AgIn2Te3I in Cm, (010) surface, 8.9 Å film by DFT-PBEsol → electron affinity 4.3 eV
K2Pb2AsSb in P3m1, (11-20) surface, 8.8 Å film by DFT-HSE06 → electron affinity 2.3 eV
α-AgVO3 in C2/c, (001) surface, 7.9 Å film by DFT-PBEsol → electron affinity 5.2 eV
potassium tribromide (KBr3) in R-3m, (11-20) slab, 10.6 Å film by TASK → electron affinity 3.9 eV
ordered AlP0.8As0.2 in Cm, (010) slab, 5.8 Å film by TM → electron affinity 5.1 eV
Rb2IrO2F4 in C2/m, (110) slab, 20.7 Å film by DFT-HSE06 → electron affinity 3.6 eV
YBiO4 in C2/c, (010) slab, 11.0 Å film by DFT-r2SCAN → electron affinity 5.9 eV
Na4GaI5 in C2/m, (100) slab, 13.1 Å film by SCAN → electron affinity 2.0 eV
Ca2MnI6, Br substituting for I in a sheet, 1 in 24 by DFT-PBEsol → electron affinity 4.0 eV
Sn4GeTe5 in I4, (100) surface, 19.7 Å film by DFT (LDA) → electron affinity 4.0 eV
Ag2SiSe3 in Cmc21, (010) slab, 10.8 Å film by DFT-r2SCAN → electron affinity 4.1 eV
PoHgSe2 in C2/m, 2D slab, 1 layer by revTPSS → electron affinity 3.8 eV
zirconium pyrophosphate (ZrP2O7) in Pnnm, (001) slab, 8.2 Å film by DFT-r2SCAN → electron affinity 5.3 eV
YInSe3 in P21/m, (100) slab, 13.9 Å film by DFT-HSE06 → electron affinity 3.6 eV
Mg5CdS6 in C2/m, (010) slab, 11.1 Å film by WC → electron affinity 3.2 eV
KCl2 in C2/m, (001) slab, 8.8 Å film by DFT-r2SCAN → electron affinity 4.5 eV